Crystal & System & Theory & Remark & Result \\
\hline
amorphous 2:1:3 indium-gallium-zinc oxide & O atom (bonded to 2 In and 2 Zn; 3.86 Å from the defect) at two interstitial H from a split H2 (charge 0; as one H on metal and a hydroxyl; the metals nearest to either H are Zn at 1.7 Å, Zn at 1.8 Å, Zn at 2.2 Å, In at 2.6 Å and In at 2.8 Å) & DFT-r2SCAN & such values missed their lab check; a learned potential made the glass & ¹⁷O NMR quadrupolar coupling parameter C_Q -2.12 MHz; quadrupolar asymmetry 0.79 \\
amorphous GaZnO_x (Ga/Zn = 2/1) & O atom (bonded to 2 Ga and 1 Zn; 2.81 Å from the defect) at an O vacancy holding one H (charge -1; as H on metal; the missing O was bonded to 2 Ga and 1 Zn; nearest metals Ga at 1.7 Å, Zn at 2.0 Å, Ga at 2.5 Å, Zn at 3.0 Å and Ga at 3.1 Å) & DFT-r2SCAN & such values missed their lab check; a learned potential made the glass; metals trap two of the electrons & ¹⁷O NMR quadrupolar coupling parameter C_Q 5.17 MHz; quadrupolar asymmetry 0.48 \\
amorphous Ga-Zn oxide (Ga:Zn = 5:1) & O atom (bonded to 3 Ga; 3.77 Å from the defect) at an O vacancy holding one H (charge +1; as H on metal; the missing O was bonded to 3 Ga; nearest metals Ga at 1.9 Å, Ga at 2.0 Å, Ga at 2.3 Å, Ga at 3.4 Å and Ga at 3.4 Å) & LAK on r2SCAN geometries & such values missed their lab check; a learned potential made the glass & ¹⁷O NMR quadrupolar coupling parameter C_Q 5.74 MHz \\
amorphous InGaO_x (In/Ga = 1/2) & O atom (neighbours Ga at 1.87 Å (which has 4 O), In at 2.11 Å (5 O), In at 2.19 Å (6 O); 2.53 Å from the defect) at an O vacancy (charge +2; the missing O was bonded to 3 Ga; nearest metals Ga at 1.9 Å, Ga at 2.2 Å, Ga at 2.6 Å, In at 2.8 Å and Ga at 3.1 Å) & HSE06 on r2SCAN geometries & such values missed their lab check; a learned potential made the glass; includes a lasting rearrangement of the glass & ¹⁷O NMR quadrupolar coupling parameter C_Q 4.65 MHz; quadrupolar asymmetry 0.14 \\
amorphous InGaO_x (In/Ga = 2/1) & O atom (bonded to 1 In and 2 Ga; 1.53 Å from the defect) at an O vacancy with one H 4.4 Å away (charge +1; as H on metal; the missing O was bonded to 1 In and 2 Ga; the metals nearest to the vacant site are Ga at 2.1 Å, Ga at 2.5 Å, In at 2.7 Å, In at 3.1 Å and Ga at 3.2 Å) & LAK on r2SCAN geometries & such values missed their lab check; a learned potential made the glass; the sign means little, as η is near 1 & ¹⁷O NMR quadrupolar coupling parameter C_Q -4.75 MHz \\
amorphous 2:1:2 indium-gallium-zinc oxide & O atom (bonded to 1 In, 1 Ga and 2 Zn at 1.90 to 2.46 Å), sample 7, generated by quenching, no defect introduced & DFT-r2SCAN & such values missed their lab check; a learned potential made the glass & ¹⁷O NMR quadrupolar coupling parameter C_Q 4.59 MHz; quadrupolar asymmetry 0.22 \\
amorphous 1:1:2 indium-gallium-zinc oxide & O atom (bonded to 1 In and 2 Zn at 1.91 to 2.06 Å), sample 7, generated by quenching, no defect introduced & DFT-r2SCAN & such values missed their lab check; a learned potential made the glass & ¹⁷O NMR quadrupolar coupling parameter C_Q 5.11 MHz; quadrupolar asymmetry 0.17 \\
amorphous In-Zn oxide (In:Zn = 1:1) & O atom (bonded to 3 In and 1 Zn; 3.13 Å from the defect) at an O vacancy (charge 0; the missing O was bonded to 3 In and 1 Zn; nearest metals Zn at 1.6 Å, In at 2.0 Å, In at 2.0 Å, In at 2.9 Å and In at 3.1 Å) & DFT-r2SCAN & such values missed their lab check; a learned potential made the glass & ¹⁷O NMR quadrupolar coupling parameter C_Q -0.78 MHz; quadrupolar asymmetry 0.63 \\
amorphous 1:2:1 indium-gallium-zinc oxide & O atom (bonded to 2 Ga and 2 Zn at 1.84 to 2.18 Å), sample 8, generated by quenching, no defect introduced & DFT-r2SCAN & such values missed their lab check; a learned potential made the glass; the sign means little, as η is near 1 & ¹⁷O NMR quadrupolar coupling parameter C_Q -2.10 MHz; quadrupolar asymmetry 0.98 \\
amorphous In-Zn oxide (In:Zn = 1:2) & O atom (neighbours Zn at 2.01 Å (which has 4 O), Zn at 2.01 Å (5 O), In at 2.14 Å (6 O), In at 2.22 Å (6 O); 3.49 Å from the defect) at an O vacancy holding one H (charge +1; as H on metal; the missing O was bonded to 2 In and 2 Zn; nearest metals Zn at 1.9 Å, In at 2.1 Å, In at 2.2 Å, Zn at 2.7 Å and Zn at 3.4 Å) & DFT-r2SCAN & such values missed their lab check; a learned potential made the glass; includes a lasting rearrangement of the glass & ¹⁷O NMR quadrupolar coupling parameter C_Q 1.91 MHz; quadrupolar asymmetry 0.39 \\
amorphous 3:2:1 indium-gallium-zinc oxide & O atom (neighbours Ga at 1.83 Å (which has 4 O), Zn at 1.92 Å (4 O), In at 2.12 Å (5 O); 2.49 Å from the defect) at an O vacancy with one H 2.4 Å away (charge -1; as H on metal; the missing O was bonded to 1 In, 1 Ga and 2 Zn; the metals nearest to the vacant site are In at 1.7 Å, In at 1.9 Å, Ga at 2.5 Å, In at 2.5 Å and In at 3.4 Å) & LAK on r2SCAN geometries & such values missed their lab check; a learned potential made the glass; it may ionize in a larger cell; metals trap two of the electrons, and in HSE06 such forms are almost never as stable as charge +1 & ¹⁷O NMR quadrupolar coupling parameter C_Q 3.31 MHz; quadrupolar asymmetry 0.78 \\
reduced-density amorphous InGaZnO$_4$ (ρ = 5.53 g cm⁻³) & O atom (bonded to 1 In, 1 Ga and 1 Zn; to 2 In, 1 Ga and 1 Zn without the defect; 3.47 Å from the defect) at an O vacancy holding two H (charge 0; as two H on metals; the missing O was bonded to 3 In and 1 Ga; nearest metals Ga at 1.9 Å, In at 2.3 Å, In at 2.4 Å, In at 2.8 Å and Zn at 3.3 Å) & LAK on r2SCAN geometries & such values missed their lab check; a learned potential made the glass; includes a lasting rearrangement of the glass & ¹⁷O NMR quadrupolar coupling parameter C_Q 3.25 MHz \\
amorphous 3:1:1 indium-gallium-zinc oxide & O atom (bonded to 3 In and 1 Ga; 3.20 Å from the defect) at an O vacancy holding two H (charge 0; as two H on metals; the missing O was bonded to 1 In and 2 Ga; nearest metals Ga at 2.0 Å, Ga at 2.2 Å, In at 2.7 Å, In at 3.4 Å and In at 3.6 Å) & HSE06 on r2SCAN geometries & such values missed their lab check; a learned potential made the glass & ¹⁷O NMR quadrupolar coupling parameter C_Q 4.12 MHz \\
amorphous 5:1:3 indium-gallium-zinc oxide & O atom (bonded to 4 In; 2.71 Å from the defect) at interstitial H (charge -1; as H on metal; nearest metals Zn at 1.7 Å, In at 1.9 Å, In at 2.7 Å, In at 3.3 Å and Ga at 3.3 Å) & DFT-r2SCAN & such values missed their lab check; a learned potential made the glass; usually not the lowest form at this charge & ¹⁷O NMR quadrupolar coupling parameter C_Q 3.81 MHz; quadrupolar asymmetry 0.54 \\
a-Ga$_2$O$_3$ & O atom (bonded to 3 Ga; 3.58 Å from the defect) at an O vacancy (charge +2; the missing O was bonded to 3 Ga; nearest metals Ga at 1.7 Å, Ga at 2.1 Å, Ga at 2.8 Å, Ga at 3.1 Å and Ga at 3.6 Å) & LAK on r2SCAN geometries & such values missed their lab check; a learned potential made the glass; includes a lasting rearrangement of the glass & ¹⁷O NMR quadrupolar coupling parameter C_Q 5.56 MHz \\
amorphous 1:3:6 indium-gallium-zinc oxide & O atom (bonded to 2 Ga and 1 Zn; 3.80 Å from the defect) at interstitial H (charge -1; as a hydroxyl; nearest metals Zn at 2.3 Å, Zn at 2.3 Å, Zn at 2.6 Å, Zn at 2.7 Å and In at 2.8 Å) & HSE06 on r2SCAN geometries & such values missed their lab check; a learned potential made the glass; metals trap two of the electrons, and in HSE06 such forms are almost never as stable as charge +1 & ¹⁷O NMR quadrupolar coupling parameter C_Q 5.38 MHz \\
amorphous In-Zn oxide (In:Zn = 1:5) & O atom (of a hydroxyl; neighbours Zn at 1.91 Å (which has 4 O), Zn at 1.94 Å (4 O), Zn at 2.13 Å (5 O); H at 0.994 Å; 0.99 Å from the defect) at interstitial H (charge -1; as a hydroxyl; nearest metals Zn at 2.0 Å, Zn at 2.3 Å, Zn at 2.5 Å, Zn at 2.5 Å and Zn at 2.8 Å) & DFT-r2SCAN & such values missed their lab check; a learned potential made the glass; it may ionize in a larger cell; metals trap two of the electrons, and in HSE06 such forms are almost never as stable as charge +1; the sign means little, as η is near 1 & ¹⁷O NMR quadrupolar coupling parameter C_Q -4.68 MHz; quadrupolar asymmetry 0.88 \\
amorphous InZnO_x (In/Zn = 2/1) & O atom (bonded to 2 In and 2 Zn; 3.06 Å from the defect) at an O vacancy holding one H (charge -1; as H on metal; the missing O was bonded to 2 In and 1 Zn; nearest metals In at 1.4 Å, In at 2.0 Å, Zn at 3.1 Å, Zn at 3.2 Å and In at 3.7 Å) & LAK on r2SCAN geometries & such values missed their lab check; a learned potential made the glass; metals trap two of the electrons, and in HSE06 such forms are almost never as stable as charge +1; includes a lasting rearrangement of the glass & ¹⁷O NMR quadrupolar coupling parameter C_Q -2.88 MHz \\
amorphous Ga-Zn oxide (Ga:Zn = 1:5) & O atom (bonded to 4 Zn; 3.55 Å from the defect) at interstitial H (charge +1; as a hydroxyl; nearest metals Zn at 2.5 Å, Ga at 2.5 Å, Zn at 2.5 Å, Zn at 2.6 Å and Zn at 2.7 Å) & HSE06 on r2SCAN geometries & such values missed their lab check; a learned potential made the glass & ¹⁷O NMR quadrupolar coupling parameter C_Q -2.06 MHz \\
a-In$_2$O$_3$ & O atom (bonded to 3 In; 2.64 Å from the defect) at interstitial H (charge -1; as H on metal; nearest metals In at 1.7 Å, In at 2.2 Å, In at 2.6 Å, In at 2.8 Å and In at 2.9 Å) & HSE06 on r2SCAN geometries & such values missed their lab check; a learned potential made the glass; usually not the lowest form at this charge & ¹⁷O NMR quadrupolar coupling parameter C_Q 3.54 MHz \\
amorphous 1:3:2 indium-gallium-zinc oxide & O atom (bonded to 1 Ga and 2 Zn; to 1 Ga and 3 Zn without the defect; 3.72 Å from the defect) at interstitial H (charge -1; as H on metal; nearest metals Ga at 1.6 Å, Zn at 2.3 Å, Zn at 2.4 Å, Ga at 2.7 Å and Zn at 3.1 Å) & HSE06 on r2SCAN geometries & such values missed their lab check; a learned potential made the glass; usually not the lowest form at this charge & ¹⁷O NMR quadrupolar coupling parameter C_Q 3.95 MHz \\
amorphous InGaO_x (In/Ga = 1/1) & O atom (bonded to 2 In and 1 Ga; 3.34 Å from the defect) (the lower in coupling of 2 such) at an O vacancy with one H 3.4 Å away (charge -1; as H on metal; the missing O was bonded to 3 In and 1 Ga; the metals nearest to the vacant site are In at 1.5 Å, In at 2.0 Å, Ga at 2.2 Å, In at 3.3 Å and Ga at 3.6 Å) & DFT-r2SCAN & such values missed their lab check; a learned potential made the glass; metals trap two of the electrons, and in HSE06 such forms are almost never as stable as charge +1 & ¹⁷O NMR quadrupolar coupling parameter C_Q -4.45 MHz; quadrupolar asymmetry 0.61 \\
amorphous In-Zn oxide (In:Zn = 5:1) & O atom (bonded to 3 In and 1 Zn; 3.52 Å from the defect) at interstitial H (charge -1; as H on metal; nearest metals Zn at 1.7 Å, In at 1.9 Å, In at 2.3 Å, In at 3.1 Å and In at 3.4 Å) & HSE06 on r2SCAN geometries & such values missed their lab check; a learned potential made the glass; usually not the lowest form at this charge & ¹⁷O NMR quadrupolar coupling parameter C_Q 3.42 MHz \\
amorphous 2:3:1 indium-gallium-zinc oxide & O atom (bonded to 1 In, 1 Ga and 1 Zn; 2.92 Å from the defect) at interstitial H (charge -1; as H on metal; nearest metals Zn at 1.7 Å, Zn at 2.0 Å, In at 2.4 Å, In at 2.8 Å and Ga at 3.6 Å) & DFT-r2SCAN & such values missed their lab check; a learned potential made the glass; usually not the lowest form at this charge; includes a lasting rearrangement of the glass & ¹⁷O NMR quadrupolar coupling parameter C_Q 4.67 MHz; quadrupolar asymmetry 0.38 \\
amorphous In-Ga oxide (In:Ga = 3:1) & O atom (bonded to 1 In and 2 Ga; 3.23 Å from the defect) at an O vacancy (charge +2; the missing O was bonded to 3 In; nearest metals In at 2.4 Å, In at 2.6 Å, In at 2.8 Å, In at 2.8 Å and Ga at 2.9 Å) & DFT-r2SCAN & such values missed their lab check; a learned potential made the glass & ¹⁷O NMR quadrupolar coupling parameter C_Q 6.10 MHz; quadrupolar asymmetry 0.18 \\
amorphous InZnO_x (In/Zn = 1/3) & O atom (bonded to 3 In; to 3 In and 1 Zn without the defect; 3.95 Å from the defect) at interstitial H (charge -1; as a hydroxyl; nearest metals Zn at 2.5 Å, Zn at 2.6 Å, Zn at 2.7 Å, Zn at 2.7 Å and Zn at 2.8 Å) & LAK on r2SCAN geometries & such values missed their lab check; a learned potential made the glass; it may ionize in a larger cell; metals trap two of the electrons, and in HSE06 such forms are almost never as stable as charge +1; includes a lasting rearrangement of the glass & ¹⁷O NMR quadrupolar coupling parameter C_Q 4.25 MHz \\
amorphous InGaO_x (In/Ga = 1/5) & O atom (bonded to 3 Ga; 3.76 Å from the defect) at an O vacancy (charge +2; the missing O was bonded to 3 Ga; nearest metals Ga at 1.8 Å, Ga at 2.3 Å, Ga at 2.4 Å, Ga at 2.5 Å and In at 3.5 Å) & HSE06 on r2SCAN geometries & such values missed their lab check; a learned potential made the glass & ¹⁷O NMR quadrupolar coupling parameter C_Q 5.47 MHz \\
amorphous 4:1:1 indium-gallium-zinc oxide & O atom (bonded to 3 In and 1 Ga at 1.90 to 2.26 Å), sample 5, generated by quenching, no defect introduced & DFT-r2SCAN & such values missed their lab check; a learned potential made the glass & ¹⁷O NMR quadrupolar coupling parameter C_Q -2.72 MHz; quadrupolar asymmetry 0.20 \\
amorphous GaZnO_x (Ga/Zn = 1/1) & O atom (bonded to 2 Ga and 1 Zn at 1.86 to 1.97 Å), sample 6, generated by quenching, no defect introduced & HSE06 on r2SCAN geometries & such values missed their lab check; a learned potential made the glass & ¹⁷O NMR quadrupolar coupling parameter C_Q 5.42 MHz \\
amorphous 1:4:1 indium-gallium-zinc oxide & O atom (bonded to 2 Ga and 1 Zn; 3.68 Å from the defect) at interstitial H (charge +1; as a hydroxyl; nearest metals Ga at 2.3 Å, Zn at 2.3 Å, Ga at 2.4 Å, Ga at 2.5 Å and In at 2.8 Å) & DFT-r2SCAN & such values missed their lab check; a learned potential made the glass & ¹⁷O NMR quadrupolar coupling parameter C_Q 5.75 MHz; quadrupolar asymmetry 0.50 \\
amorphous 3:1:2 indium-gallium-zinc oxide & O atom (bonded to 2 In and 2 Zn; 2.72 Å from the defect) at an O vacancy with one H 3.6 Å away (charge -1; as H on metal; the missing O was bonded to 3 In and 1 Ga; the metals nearest to the vacant site are Zn at 1.5 Å, Ga at 1.6 Å, In at 2.5 Å, Zn at 2.8 Å and Zn at 3.5 Å) & DFT-r2SCAN & such values missed their lab check; a learned potential made the glass; it may ionize in a larger cell; metals trap two of the electrons, and in HSE06 such forms are almost never as stable as charge +1 & ¹⁷O NMR quadrupolar coupling parameter C_Q 1.38 MHz; quadrupolar asymmetry 0.69 \\